First-principles data

Task: estimate the DFT-PBEsol result for monoclinic ZrHfCa2Sb4 in No. 10.
Answer: energy of formation -0.80 eV/atom

Q: What does DFT-HSE06 give for Si6CSn5 in C2?
A: The energy of formation is 0.29 eV/atom.

Task: estimate the DFT-r2SCAN result for TiAuIn2 in P4/mmm.
Answer: energy of formation -0.28 eV/atom

Task: estimate the PET-OMAD-S (machine-learned potential) result for tetragonal HgAg2SbTe4 in No. 121.
Answer: energy of formation 0.02 eV/atom

Task: estimate the DFT-HSE06 result for tetragonal MoYSi in No. 129.
Answer: energy of formation -0.59 eV/atom

Task: estimate the WC result for Ru5GeSi4 in P4/mmm (remark: doubtful: it includes the strain energy of another functional's geometry).
Answer: energy of formation -0.58 eV/atom

Q: What does DFT-PBEsol give for monoclinic NbTaSnS5O in No. 8?
A: The energy of formation is -0.99 eV/atom.

Task: estimate the DFT-PBEsol result for cubic Co7Ge in No. 225.
Answer: energy of formation -0.02 eV/atom

Task: estimate the DFT (LDA) result for Ag2Al2S3O in Pc.
Answer: energy of formation -1.16 eV/atom

Task: estimate the r2SCAN+D3(BJ)-ATM result for BeCdZn2Te4 in R3m (remark: doubtful: it includes the strain energy of another functional's geometry).
Answer: energy of formation -0.47 eV/atom

Task: estimate the DFT-HSE06 result for YScSb2 in R-3m (remark: doubtful: it includes the strain energy of another functional's geometry).
Answer: energy of formation -1.26 eV/atom

Q: What does DFT-HSE06 give for orthorhombic InAsO4 in No. 63?
A: The energy of formation is -1.47 eV/atom.
Experiment gives InAsO4 (phase not stated) a formation enthalpy of -233.8 kcal/mol (298 K).

Task: estimate the DFT-HSE06 result for cubic Nb3HfP4 in No. 221.
Answer: energy of formation -0.86 eV/atom

Task: estimate the RPA@r2SCAN result for rhombohedral GaCr2C in No. 160.
Answer: energy of formation -0.15 eV/atom

Q: What does DFT (LDA) give for SiGe5N8 in Cc (remark: doubtful: it includes the strain energy of another functional's geometry)?
A: The energy of formation is -0.63 eV/atom.

Q: What does DFT-r2SCAN give for tetragonal ordered In0.8Al0.2P in No. 119?
A: The energy of formation is -0.43 eV/atom.